First-principles data

compound  symmetry  system  method  remark  net μ_spin per cell [Bohr magnetons]  maximum atom-resolved spin moment [Bohr magnetons]
ordered Hf₀.₇₅Ti₀.₂₅O₂  Fmm2  substitutional La impurity at the Hf site (4-fold site), 1 in 6  DFT-r2SCAN  -  1  0.139
Mg₃S₂Se  P-3m1  substitutional P impurity at the Se site, 1 in 4  RPBE  doubtful: the moment doesn't fit the electron count, so bands are partly filled on this k-mesh  0.564  0.132